Simulation summary

According to HSE06@PBE, the (001) monoclinic hafnium oxide surface (7.8 Å thick) has a valence band maximum below the vacuum level of 8.5 eV.
According to GGA-PBE, Sc substituting for Hf in D023 HfAl3 in I4/mmm (1 in 10) has an electronic density of states near the Fermi level (within about 0.4 eV) of 0.279 states/eV per atom.
At the MACE-MPA-0 (machine-learned potential) level, a neutral carbon vacancy in Sn3SiC4 in P-43m (supercell size: 32 atoms, reference: pure elements) shows a defect formation energy of 0.3 eV.
At the r²SCAN+rVV10 level, a two-dimensional structure of PtZrS2Se2 in Pm (layer count 4) (remark: doubtful) shows an E_vac − E_CBM of 5.0 eV.
At the DFT-LDA level, RuZrSr2O6 in C2/m (remark: doubtful) shows an E_f of -3.0 eV atom⁻¹.
According to GGA-PBE, the (11-20) surface of GaAlP2 in R3m (7.7 Å film) has an E_vac − E_CBM of 4.4 eV.
At the PET-MAD-S 1.6 (machine-learned potential) level, zinc on the aluminum site (site 2 of 2) in AlGaN2 in P3m1 (1 of 8 replaced) shows a substitutional energy of 4.1 eV.
According to GGA-PBE, Zn2Mg2SiGeO8 in Imm2 has a static εr of 11.
According to LAK, the (110) yttrium platinum antimonide surface in F-43m (11.5 Å thick) (remark: doubtful: it includes the strain energy of another functional's geometry) has a surface energy of 1.1 J/m^2.
At the PBE+D3(BJ) level, a two-dimensional structure of 6R-lead iodide (thickness 1 layer) shows a mean nearest-neighbor separation of 3.244 Å, a geometric thickness (center to center of the outermost atoms) of 3.812 Å and an a-axis lattice constant of 4.546 Å.
At the PET-MAD-S 1.6 (machine-learned potential) level, NbSiC2 in R3m shows a softest optical mode frequency at q = 0 (negative if unstable) of 173.3 cm-1.
At the PET-MAD-S 1.6+D3(BJ) (machine-learned potential) level, Ga6TeSe3S2 in Cm (remark: without LO-TO splitting) shows a highest optical phonon frequency at Γ of 325 cm-1.
According to HSE06@PBE, As substituting for N (site 3 of 4) in Ga3AlN4 in P3m1 (1 in 16) has a theoretical widest band gap in the vicinity of the Fermi level of 1.677 eV and a theoretical energy separation between the highest filled and lowest empty states of 1.677 eV. As measured, Al0.25Ga0.75N (alloy) has an optical gap of 4.2 eV (film, nanostructure, 10 K, approximate absorption edge, waveguide layer in GaN quantum dot heterostructure, photoluminescence excitation).
According to r²SCAN+D3(BJ), a two-dimensional structure of ReMoS4 in C2/m (thickness 1 layer) has a vacuum work function of 4.6 eV.
According to revTPSS, a neutral tin vacancy (site 3 of 3) in Sn3HfO8 in Pmmm (supercell size: 24 atoms) (remark: doubtful: the moment doesn't fit the electron count, so bands are partly filled on this k-mesh) has a net spin magnetization integrated over the cell of 2.78 Bohr magnetons and a maximum site-projected spin moment of 0.434 Bohr magnetons.
At the DFT-LDA level, ZnCdCl2Br2 in Cm shows a mh* (harmonic average over directions) of 1.017 m_e.
At the PET-OMAD-S (machine-learned potential) level, Al5GaAs5P in Pm shows a Voigt–Reuss–Hill shear modulus of 37.02 GPa, a Hill-averaged Young's modulus of 94.23 GPa, a maximum phonon frequency at Γ (simulation cell) of 419.2 cm-1 and a ΔH_mix relative to GaAl5As6 (Pmm2) and GaAl5P6 (Pmm2) of 0.564 meV per atom.
At the GGA-PBE level, the (11-20) magnesium silicon nitride surface in P3m1 (9.3 Å thick) shows a mean nearest-neighbor separation of 1.775 Å, a film thickness t from the outermost nuclear positions of 8.416 Å and a separation of the closest pair of atoms of 1.636 Å.
At the MEAM (force field) level, the (111) surface of MnCo3 in Pm-3m (7.9 Å film) shows a surface energy of 1.8 J/m^2.
According to r²SCAN, the (110) surface of MnFePtCo in P4mm (4.1 Å film) has a vacuum work function of 4.7 eV.
According to optB88-vdW, GaAl2P3 in P3m1 has a theoretical min. direct gap of 2.071 eV.
According to PBE+D3(BJ), a sheet of InGaSe2 in P3m1 (2 layers) (remark: doubtful) has an E_vac − E_CBM of 4.4 eV.
At the DFT-LDA level, SnCSi22 in P1 (remark: doubtful: it relaxed to a cell whose proportions differ from the given one's by over 8%) shows a mh* (harmonic average over directions) of 0.255 m_e and a ΔH_mix relative to SnSi11 (C2) and CSi11 (C2) of 9.691 meV per atom.
According to optB88-vdW, a neutral cadmium-on-germanium antisite in Cd2GeSiO6 in R3 (supercell size: 40 atoms) has a net spin magnetization integrated over the cell of 2 Bohr magnetons and a maximum site-projected spin moment of 0.214 Bohr magnetons.